DFT results

AlGaNP (P3m1), (0001)-plane biaxial strain: +2% | DFT (PBEsol) (remark: without LO-TO splitting) | highest optical phonon frequency at Γ: 540 1/cm
sodium lanthanum titanium selenide NaLaTi<sub>2</sub>Se<sub>6</sub> (P4/mmm) | MACE-MPA-0 (machine-learned potential) | cell volume per atom: 25.0 A^3/atom
platinum palladium nickel silicide PtPd<sub>2</sub>NiSi<sub>4</sub> (Pm), under uniaxial strain of +2% in the [100] direction | DFT (PBEsol) | longest Pd–neighbour distance in the first coordination sphere: 2.889 Å | mean ε<sub>trans</sub>: -0.706 %
hafnium carbide HfC (P6<sub>3</sub>/mmc) | DFT (PBE) | ρ<sub>calc</sub>: 10.60 g/cm3 | mean NN distance: 2.225 Å | unit-cell parameter a: 3.855 Å | c lattice constant: 4.637 Å | ⟨d⟩ from the Hf site to its 4 NNs: 2.249 Å [experiment: HfC (Fm-3m): density 12.65 g/cm³ (ceramic)]